DFT results

With PBEsol, we obtain for GeSi5C2 [R3m, rhombohedral] a heat of formation of 0.3 eV per atom.
Calculations on a freestanding sheet of CuC2N2Se2 with r2SCAN+SOC (remark: doubtful: it includes the strain energy of another functional's geometry) yield a heat of formation of 0.4 eV per atom.
With r2SCAN, we obtain for ScInGa2O6 [Cm, monoclinic] (remark: doubtful: it includes the strain energy of another functional's geometry) a heat of formation of -2.3 eV per atom.
Calculations on TaSi5C3Ge3 [P3m1, trigonal] with MACE-MPA-0 (machine-learned potential) (remark: doubtful: it includes the strain energy of another functional's geometry) yield a heat of formation of 0.2 eV per atom.